DFT results

| Formula | Symmetry | System | Theory | Result |
|---|---|---|---|---|
| alpha-SrSiO3 | No. 15 | +2.4% [010] uniaxial strain, lateral dimensions fixed | HSE06 hybrid DFT | calculated bandgap 6.30 eV |
| HfAg2SeO6 | No. 146 | fixed Ag2HfTeO6 cell | r2SCANh | strong-absorption onset (α = 10 μm⁻¹) 3.038 eV; optical reflectance for 589 nm light 14.91 %; refractive index at a wavelength of 589 nm 2.248; absorption index k at 589 nm 0.134; refractive index at a wavelength of 193 nm 2.127; absorption index k at 193 nm 0.464 |
| CaHF | No. 93 | - | r2SCAN meta-GGA | median optical transition energy 9.287 eV; relative energy E_rel (reference: F-43m ordering) -8.476 meV/atom |
| Fe5Si | P-3m1 | - | DFT (PBEsol) | orbital moment of the most magnetic element 0.037 μB; VRH Poisson's ratio 0.312; longitudinal sound velocity v_l (polycrystalline) 6.753 km s⁻¹; polycrystalline transverse sound velocity 3.531 km s⁻¹; Θ_D (elastic) 533.6 K |